First-principles data

ordered InP0.5As0.5 in P3m1, (11-20) surface, 8.4 Å film; GGA-PBEsol; EA: 3.96 eV
CN5Ti6 in C2/m, (0 1 0) surface, 9.0 Å film; optB88-vdW; vacuum work function: 3.05 eV
NiW in P4/mmm, (1 1 0) surface, 9.4 Å film; GGA-PBEsol; mean nearest-neighbour distance: 2.548 Å; extent of the slab's atomic coordinates along the surface normal: 7.364 Å; shortest interatomic distance: 2.492 Å
trigonal tellurium, (0001) surface, 15.9 Å film; GGA-PBE; vacuum work function: 4.44 eV; vs experiment: Te (P3121): work function = 4.7 eV (contact potential)
Cu3Se2 in P-421m, (100) surface, 6.4 Å film; optB88-vdW; vacuum work function: 5.56 eV
FeRu in Pm-3m, (1 1 0) surface, 8.4 Å film; GGA-PBE; vacuum work function: 4.81 eV
Mg2O3Zn in Immm, (0 0 1) surface, 18.1 Å film; PBE+D3(BJ); ionization potential: 4.40 eV
Pt2SSe2Te in P3m1, free-standing 2D crystal, 3 layers; MS2; electronic DOS in a window of about ±0.2 eV centered on the Fermi energy: 0.211 states/eV per atom